* Rh(MeCp)(chd) adsorbed on Rh(211) precovered with 7.9 NH per nm², 1.78 nm² cell, chd: 1,3-cyclohexadiene: optB88-vdW//rev-vdW-DF2 (remark: a rough estimate, and no saddle) E_pen through the adlayer (relative to the gas phase) -0.12 eV
* gas-phase ion-pair formation e⁻ + SiI(NMe2) → SiI⁻ + NMe2⁺ (rearranged) + e⁻: r2SCAN-D4//ωB97X-D3(BJ) (remark: not checked against measurements) thermochemical onset at 0 K 8.03 eV
* Mg₃CdTe₄ (P4̄3m, cubic), Pd(Mg), alloy with ordered site occupancies: DD-RSH-CAM ZPL of the conduction-band-to-defect transition (initial charge state 0) 1.96 eV, reorganisation energy λ for electron capture by a centre of charge 0 0.26 eV, average phonon energy for electron capture in charge state 0 22 meV, lower limit on the Huang–Rhys factor for electron capture by a center of charge 0 11.8, classical activation energy for non-radiative electron capture by a centre of charge 0 2.72 eV, peak emission energy E_em for electron capture at charge 0 (if radiative) 1.69 eV
* α-quartz GeO₂, Hᵢ-Hᵢ, defect charge +1, electron spin 1/2, point symmetry ~C1: DFT-HSE06 (remark: this charge is never the stable one) N↑ − N↓ summed over all Ge atoms 0.50 electrons, N↑ − N↓ summed over all H atoms 0.02 electrons, N↑ − N↓ summed over all O atoms 0.48 electrons
* amorphous gallium-zinc oxide (1:2 Ga:Zn), Zn atom (bonded to 4 O; 3.85 Å from the defect) at an O vacancy with one H 3.9 Å away (charge -1; as H on metal; the missing O was bonded to 4 Zn; the metals nearest to the vacant site are Zn at 1.6 Å, Zn at 1.8 Å, Zn at 1.9 Å, Zn at 2.1 Å and Zn at 2.9 Å): LAK on r2SCAN geometries (remark: such values missed their lab check; a learned potential made the glass; it may ionize in a larger cell; metals trap two of the electrons, and in HSE06 such forms are almost never as stable as charge +1) ⁶⁷Zn quadrupolar coupling constant C_Q 31.4 MHz
* manganese substituted on an Mo site at the coincidence interface of tetragonal MoSi₂(110) with O-terminated low (α) quartz SiO₂(0001), substituting on the most open Mo site, one solute atom per 1.59 nm², matched at 9:7 surface cells, rotated by 19°, SiO₂ strained by 4.4% and 4%: DFT-r2SCAN (remark: not checked against measurements; an idealized interface, with no sites tried inside the SiO2; the partner has distorted) solute binding energy relative to a substitutional site in bulk MoSi₂, negative if bound -1.06 eV
* Ga in place of one Ni atom 4.3 Å below the Al-terminated NiAl(100) surface: BEEF-vdW on rescaled rev-vdW-DF2 geometries (remark: the same calculation in rev-vdW-DF2 missed its lab check on pure metals; the clean slab may be magnetic; run without spin, though it may be magnetic) formation energy of substitutional Ga on the Ni site relative to GaH₃(g) − 3/2 H₂(g) and ferromagnetic Ni(s) 0.63 eV
* cubic Y2O3 (Ia-3), Bi on Y's site, on the Y site with 6 O neighbours at a mean 2.28 Å, net spin 1 μB at charge -3 and 0 μB at charge -4: DFT-r2SCAN (remark: one charge is never the lowest (negative U); it has rearranged away from the named sites; the same atoms are lower as another defect; such barriers missed their lab check, and real ones can be far lower) electron capture barrier E_b (classical, CCD, initial charge state q = -3) 0.16 eV, E_b (Marcus), electron capture, q = -3 0.15 eV
* clean anatase TiO₂(101) surface, surface Ti atom (bonded to 5 O, and to O of the adsorbate; 0.7 Å below the adsorbate-free surface's top heavy atom; one of 3 alike) beside the adsorbed product of the step Ti(OiPr)4 → Ti(OiPr)3* + OiPr*, 0.86 nm⁻² coverage: HSE06 ΔSCF on r2SCAN+rVV10 geometries (remark: its lab check passed, but had no case like this; its calibration, in a metal, may not carry over; the product may have lower forms; less sure for a transition metal in a compound) binding energy E_b of the titanium 2p3/2 level with respect to the vacuum level of the surface without adsorbates (calibrated to one measured line) 463.63 eV
* In₂O₃ (Ia-3) at a substitutional Br doping level of 1.9×10²¹/cm³ (4.17% of O positions), periodic neutral impurities, r2SCAN lattice of the undoped host, spin-orbit coupling neglected: LAK on r2SCAN geometries (remark: not checked against measurements) doping-induced valence band edge shift (aligned at the host cores) -0.054 eV, unfolded weight at the valence band edge E_v 92 %, Br character of the VBM 1.8 %, E_C(doped) − E_C(undoped) with the host cores aligned 0.013 eV, remaining spectral weight at the bottom of the conduction band 95 %, bromine character of the conduction band edge 1.7 %
* an O vacancy with added F near the interface of amorphous ZrO2 on amorphous SiO2, 1.2 Å into the amorphous ZrO2 from interface 1: DFT-HSE06 (remark: one site in one model; shallow levels aren't counted; includes a wider rearrangement of the stack; its depth differs with its charge) stable defect charge from VBM to CBM of amorphous ZrO₂ 1 e
* a-InGaZnO (In:Ga:Zn = 2:1:3), Ga atom (bonded to 4 O at 1.79 to 1.89 Å), quenched structure 7, no defects: LAK on r2SCAN geometries (remark: such values missed their lab check; a learned potential made the glass) ⁷¹Ga quadrupolar coupling constant C_Q 17.3 MHz
* a shorted capacitor of polar (Pca21) ZrO2 (111) between Ru(0001) electrodes, 6 cation planes thick, hcp Ru strained to fit the film, abrupt single-domain model, polarization counted from cubic fluorite, with 1/2 O added for each outermost cation at its top interface, polarized away from the top interface: RPBE on r2SCAN+rVV10 geometries (remark: not checked against measurements; includes any change in the interface's reconstruction) excess-oxygen formation energy at the initially stoichiometric interface (uncorrected, chemical potential set by O₂ at 0 K) -1.89 eV per O added
* solid Fe(C7H6N)(C5H5) (C7H6N has SMILES N#CC[c-]1cccc1), crystalline molecular solid, P21/c symmetry, primitive-cell Z = 4: rev-vdW-DF2 mean bond length ⟨d(Fe–C)⟩ 2.032 Å, min. intermol. N-H dist. 2.46 Å, min. intermol. C-H dist. 2.67 Å, closest intermolecular C···C contact 3.42 Å, min. intermol. Fe-C dist. 4.37 Å
* Co substituting for Al at the coincidence interface of Al3Sc(111) with Ta-terminated WC-type TaN(0001), most stable site, one solute atom per 0.87 nm², matched at 1:4 surface cells, rotated by 0°, TaN strained by -1.6% and -1.6%: DFT-r2SCAN (remark: an idealized interface, with no sites tried inside the TaN) closest Co-Al separation at the solute atom 2.71 Å, closest Co-Sc separation at the solute atom 2.85 Å, Hirshfeld magnetic moment of the Co solute 1.63 Bohr magnetons, V_Vor(Co solute) 16.3 Å³
* fluorinated m-HfO₂(1̄11), F areal density 18.3 × 10¹⁴ cm⁻², reaction Hf* + 4 F* + 2 HNMe2(g) → Hf vacancy + HfF2(NMe2)2(g) + 2 HF(g) at a top Hf atom (originally bonded to 6 F; already out on the surface, 6.3 Å from its lattice site), rebuilt surface, 1.31 nm² simulation cell: RPBE//r2SCAN+rVV10 (remark: r2SCAN+rVV10 missed its lab check on which materials etch; the surface has many rebuilt forms, and lower ones may exist; the surface is metastable, as it has a lower form) total reaction energy per atom removed 3.34 eV